Simulation summary

CdMg4S5 in C2/m; DFT (PBE); ΔEf: -1.25 eV per atom
CoPZr2 in P2_1/m, without spin polarization; DFT (r2SCAN); ΔEf: -0.95 eV per atom
CaCuMn2O6 in Cmmm; r2SCAN+U; ΔEf: -1.98 eV per atom
Fe10Ir3Y5 in C2/m; DFT (PBE); ΔEf: -0.30 eV per atom
InBF4 (indium(I) tetrafluoroborate) in I4_1/a; DFT (PBE); ΔEf: -2.55 eV per atom
SrPdF6 in R-3; r2SCAN+rVV10; ΔEf: -2.56 eV per atom
beta-HNiZr in Cmcm; DFT (r2SCAN); ΔEf: -0.46 eV per atom
Th2SnSe5 in Amm2; r2SCAN+rVV10; ΔEf: -1.49 eV per atom